| Formula | System | Method | Remark | Result |
|---|---|---|---|---|
| V_O + NH near the interface of a-SiO2 on a-InGaZnO4 (model no. 2) | d_int = 6.6 Å (in a-InGaZnO4, from interface #1) | HISS | one site in one model; a nearby site is lower; a lower state of another sort isn't counted; a lower structure may be missing; the passivant doesn't stay bonded at the defect; its depth differs with its charge; not checked against measurements | binding energy (positive if bound) relative to a free NH radical (charge +2 before and after) 2.49 eV; binding energy (positive if bound) relative to a free NH radical (Fermi level at the VBM of amorphous InGaZnO4) 2.49 eV |
| an O vacancy with added NH near the interface of amorphous HfO2 on monolayer WSe2 | 2.0 Å into the amorphous HfO2 from interface 1 | HSE06+D3(BJ) | one site in one model; the defect moves or rebonds away from this site; includes a wider rearrangement of the stack; a lower structure may be missing; not checked against measurements | binding energy (positive if bound) relative to a free NH radical (Fermi level at the VBM of monolayer WSe2) 3.83 eV; binding energy (positive if bound) relative to a free NH radical (Fermi level at mid-gap of monolayer WSe2) 5.58 eV; binding energy (positive if bound) relative to a free NH radical (Fermi level at the CBM of monolayer WSe2) 7.33 eV |